When Zn2HgO3 (C2/m) is calculated with optB88-vdW, the density of states within about 0.4 eV of the Fermi level is 0.164 states/eV per atom.
We ran HSE03 on NaSrHgBi (F$\bar{4}$3m) and found that its mean electron effective mass is 0.17 electron masses.
We ran r²SCAN on Nb5Ir7 (Pmm2) (+2.4% biaxial strain in the (001) plane) and found that its lattice constant a is 2.894 Å, its lattice constant b is 14.04 Å, its lattice constant c is 4.737 Å, its density is 15.62 g/cm³, its mean distance to the nearest neighbour is 2.732 Å and its shortest distance from Ir to its first shell of neighbours is 2.697 Å.
We ran MACE-MPA-0 (machine-learned potential) on ordered GaSb$_{0.25}$As$_{0.75}$ (Cm) (-1.5% uniaxial strain along [001]) and found that its energy relative to the unstrained cell is 1.382 meV/atom and its uniaxial stress, positive in tension is -1.169 GPa.
When Al8N4AsP3 (Cm) is calculated with HSE, the lattice constant a is 11.07 Å, the lattice constant b is 6.864 Å, the lattice constant c is 8.317 Å, the density is 3.094 g/cm³, the mean distance to the nearest neighbour is 2.018 Å and the β of the conventional cell is 131.7 °.
When ε1-copper germanide (Pmmn) (+0.8% uniaxial strain along [010]) is calculated with r²SCAN, the volume is 12.4 Å³ per atom.
We ran HSE on LaAlSe$_2$ (Cm) (at 1.5 GPa) (remark: doubtful) and found that its calculated band gap is 0.81 eV.
We ran GGA-PBEsol on Cd$_3$SnSeTe$_3$ (R3m) and found that its calculated band gap is 0.00 eV.
We ran DD-r2SCANH on Na$_5$H$_4$F (R$\bar{3}$m) (+0.5% biaxial strain in the (0001) plane) and found that its calculated band gap is 6.46 eV.
We ran GGA-PBEsol on SrCa$_2$Cu$_9$ (R$\bar{3}$m) and found that its density of states within about 0.4 eV of the Fermi level is 0.448 states/eV per atom.
We ran DFT-LDA on ScPt$_5$Sb (P4/mmm) and found that its density of states within about 0.2 eV of the Fermi level is 0.177 states/eV per atom.
We ran HSE on W2Pb2S5Se3 (P3m1) and found that its density of states within about 0.4 eV of the Fermi level is 0.249 states/eV per atom.
When SnCdS$_2$ (P$\bar{3}$m1) (on the lattice of SnHgS2) is calculated with PET-OMat-S (machine-learned potential) (remark: doubtful: it relaxed to a cell whose proportions differ from the given one's by over 8%), the shear modulus (Hill average) is 6.81 GPa, the Young's modulus (Hill average) is 17.32 GPa, the elastic constant C11 is 63.57 GPa, the elastic constant C12 is 19.37 GPa, the elastic constant C13 is 0.99 GPa and the elastic constant C33 is 6.30 GPa.
When LaCoNb$_2$O$_7$Br (P4/mmm) (+0.75% biaxial strain in the (001) plane) is calculated with TASK, the density of states within about 0.4 eV of the Fermi level is 0.243 states/eV per atom, the spin polarisation near the Fermi level is -96.11 % and the largest spin moment on one atom is 2.693 μB.
When magnesium metagermanate (MgGeO$_3$) (R32) is calculated with LMBJ, the mean electron effective mass is 0.42 electron masses.
We ran r²SCAN on MnFe$_4$Ni$_{15}$ (P4/mmm) and found that its volume is 10.9 Å³ per atom.
When VMo$_2$Si$_3$C$_6$ (P3m1) (+3% uniaxial strain along [1-100]) is calculated with r²SCAN, the lattice constant a is 3.190 Å, the lattice constant c is 15.87 Å, the density is 4.832 g/cm³, the mean distance to the nearest neighbour is 1.923 Å, the shortest distance from Si to its first shell of neighbours is 1.894 Å and the longest distance from Si to its first shell of neighbours is 1.941 Å.
When Kr (solid, Fm-3m) at ambient pressure is measured, the band gap is 11.6 eV (single crystal). When krypton (Kr) (Fm$\bar{3}$m) (at 6 GPa) is calculated with HISS, the calculated smallest direct gap is 9.768 eV and the median energy of the optical transitions is 14.56 eV.
When In$_2$PbZrO$_6$ (R3) is calculated with r²SCAN, the volume is 13.9 Å³ per atom.
When TiCu$_3$ (Pm$\bar{3}$m) is calculated with SCAN (remark: doubtful: the cell isn't fully relaxed), the volume is 12.9 Å³ per atom.
We ran r²SCAN on ZrTi$_2$MoN$_4$ (R3m) (-1% biaxial strain in the (0001) plane) and found that its lattice constant a is 3.044 Å, its lattice constant c is 30.46 Å, its density is 6.908 g/cm³, its mean distance to the nearest neighbour is 2.143 Å, its shortest distance from Zr to its first shell of neighbours is 2.234 Å and its longest distance from Zr to its first shell of neighbours is 2.240 Å.
When Hf$_3$SiO$_8$ (I$\bar{4}$2m) is calculated with vdW-DF2, the volume is 11.2 Å³ per atom.
We ran optPBE-vdW on tin selenide (SnSe) (Pm$\bar{3}$m) and found that its density of states within about 0.2 eV of the Fermi level is 0.499 states/eV per atom.
When C$_7$H$_4$NiO$_2$S$_7$ (C2/c) (at 4 GPa) is calculated with r2SCAN+D3(BJ), the lattice constant a is 11.12 Å, the lattice constant b is 15.52 Å, the lattice constant c is 7.666 Å, the density is 2.526 g/cm³, the mean distance to the nearest neighbour is 1.438 Å and the shortest distance from H to its first shell of neighbours is 1.085 Å.